r2SCAN+rVV10 predicts that NaInP2 in P21, No. 4 has a heat of formation of -0.34 eV atom⁻¹.

r2SCAN+rVV10 gives TlLaSe2 in P63/mmc, No. 194 a heat of formation of -1.64 eV atom⁻¹.

r2SCAN+D4 predicts that ordered Au3Se0.5S1.5 in P1, No. 1 has a heat of formation of -0.05 eV atom⁻¹.

r²SCAN gives NaCuPdO4 in P2/m a heat of formation of -0.83 eV atom⁻¹.